Computed values

- a-SiO<sub>2</sub> (4.1 OH/nm²), Si atom (in a molecule with no bond to the surface; bonded to N and 3 C) of intact adsorbed SiMe3(NMe2), adsorbate coverage of 0.69 per nm²: r2SCAN on r2SCAN+rVV10 geometries (remark: one small patch, and a learned potential made the glass; the surface is metastable, as it has a lower form) Bader charge on Si in the ground state 2.84 e, Bader charge of Si with the core hole (hole charge included) 2.08 e, Bader electron gain ΔN of the adsorbate in response to core ionization (overestimates the transferred charge) 0.06
- clean β-Si<sub>3</sub>N<sub>4</sub>(0001) slab, surface Si atom (bonded to 3 N, and to P of the adsorbate; 0.1 Å below the adsorbate-free surface's top heavy atom) beside reacted PH3 (split into PH2 (on Si) and H (on N)), adsorbate coverage of 0.67 per nm²: r2SCAN on r2SCAN+rVV10 geometries (remark: the surface is metastable, as it has a lower form; other products may be lower) Bader charge on Si in the ground state 2.82 e, Bader charge of Si with the core hole (hole charge included) 2.19 e
- bare Si(100) slab with p(2×2) dimer buckling, surface Si atom (bonded to 3 Si, and to Hf of the adsorbate; 0.3 Å below the adsorbate-free surface's top heavy atom) beside the adsorbed product of the step HfCp(NMe2)3 → Hf(C5H5)(NMe2)2* + NMe2*, adsorbate coverage of 0.85 per nm²: r2SCAN on r2SCAN+rVV10 geometries (remark: the product may have lower forms) Bader charge on Si in the ground state -0.23 e, Bader charge of Si with the core hole (hole charge included) -1.39 e
- 4H-SiC in P63mc, C on Si's site next to interstitial H, 4H polytype, charge -1, on the Si site with 4 C at 1.88 to 1.89 Å, atom: Si with 4 C at 1.78 to 1.92 Å, 2.6 Å from the defect: r²SCAN ground-state Bader charge of Si 2.75 e, Bader charge difference Δq of Si (defective minus pristine crystal) 0.02 e
- pristine NiSi(010) in the Pnma setting with b as the smallest lattice parameter, surface Si atom (bonded to 4 Ni and Si, and to C of the adsorbate; 0.1 Å above the adsorbate-free surface's top heavy atom) beside intact adsorbed EtCOOH, adsorbate coverage of 0.89 per nm²: r2SCAN on r2SCAN+rVV10 geometries (remark: the thin slab distorts; the surface is metastable, as it has a lower form; at best metastable, as a reacted form is lower; a bond of the surface opens) Bader charge on Si in the ground state 0.89 e, Bader charge of Si with the core hole (hole charge included) -0.08 e
- Si2N2O in Cmc21, interstitial H, charge -1: r²SCAN net atomic charge from Bader analysis for one Si atom 2.9 Å from the center of the defect 3.12 e, net atomic charge from Bader analysis for one Si atom 3.0 Å from the center of the defect 3.13 e, net atomic charge from Bader analysis for one N atom 3.1 Å from the center of the defect -2.31 e, net atomic charge from Bader analysis for one N atom 3.3 Å from the center of the defect -2.31 e, 3-atom average of the N net atomic charge (Bader) at 3.5 Å from the defect center -2.29 e, net atomic charge from Bader analysis for one N atom 4.4 Å from the center of the defect -2.31 e